An O atom (bonded to 2 In and 1 Ga; to 2 In and 2 Ga without the defect; 3.17 Å from the defect) at interstitial H (charge -1; as H on metal; nearest metals Ga at 1.5 Å, Ga at 2.7 Å, Ga at 2.8 Å, Ga at 3.2 Å and Zn at 3.3 Å) in amorphous InGaZnO4 of low density (5.53 g/cm³) was studied in DFT-r2SCAN (remark: such values missed their lab check; a learned potential made the glass; usually not the lowest form at this charge; includes a lasting rearrangement of the glass), where its ¹⁷O NMR quadrupolar coupling parameter C_Q equals 4.44 MHz and its asymmetry η_Q of the quadrupole coupling tensor equals 0.78.

Within DFT-r2SCAN, Sb on Cu's site in amorphous Cu50Zr50 (mean over sites) (remark: not checked against measurements; a learned potential made the glass; only 1 site gave a value; sites were chosen for an easy hop of the host's atom) is found to have a ΔE‡ for the hop into a neighboring Cu vacancy of 2.03 eV.

Within RPBE//rev-vdW-DF2, Al(CH3)2Cl on N(CH3)2-covered, Al-terminated Al3Ti(110) (N(CH3)2 coverage 3.6 nm⁻²) (1.4 nm² cell) (remark: the same calculation in rev-vdW-DF2 missed its lab check on clean surfaces; an adsorbed state may be short-lived; an adsorbate has partly split; it binds differently on the clean surface) is found to have a shift in adsorption energy vs. the clean surface (positive if weaker) of 0.44 eV.

Mo3Al [Pm-3n] was studied in RPBE on r²SCAN geometries, where its E_form equals -0.2 eV/atom.

Within RPBE on rescaled r²SCAN geometries, one carbon atom introduced into the amorphous Ru70Ta30 structure (mean over cells, without zero-point energy) (remark: not checked against measurements; for H in metallic glasses such barriers are mostly above the measured ones; a learned potential made the glass) is found to have an E_P per atom, from diamond of 1.01 eV and an activation barrier for diffusion of 1.19 eV.

Within PBEsol on r²SCAN geometries, an B atom occupying an Ta site in amorphous Ta50C25N25 (mean over sites) (remark: not checked against measurements; a learned potential made the glass; sites were chosen for an easy hop of the host's atom) is found to have a ΔE‡ for the hop into a neighboring Ta vacancy of 0.80 eV.

Within DFT-PBEsol, interstitial B at the coincidence interface of Si-terminated CoSi2(111) with β-Si3N4(0001) (one solute atom per 0.49 nm², matched at 4:1 surface cells, rotated by 0°, Si3N4 strained by -1.2% and -1.2%) (remark: the same calculation in r2SCAN missed its lab check; an idealized interface, with no sites tried inside the Si3N4; it's nearly two separate defects in one place; depends on the coverage, as the cell is narrow; the fracture surfaces are metastable) is found to have a change in ideal work of separation per segregant atom, Rice-Wang thermodynamic model, segregant on the CoSi2 fracture surface (negative if embrittling) of -0.15 eV.

Within DFT-PBEsol, the polar Pca2₁ phase of HfO2 with 6.25 cat.% Er and compensating vacancies on 1.56% of O sites ((001) film at 0% biaxial strain, one quasi-random Hf30Er2O63 cell, uniform polarization reversal through the tetragonal structure) (remark: the same calculation in r2SCAN+rVV10 missed its lab check; the tetragonal structure is no minimum here, so the path may pass by others; real films switch at far lower fields) is found to have a forward-switching intrinsic E_c, from the steepest gradient of the energy–polarization path of 14.2 MV/cm and an ideal coercive field from the steepest point of the switching energy profile, backward of 12.6 MV/cm.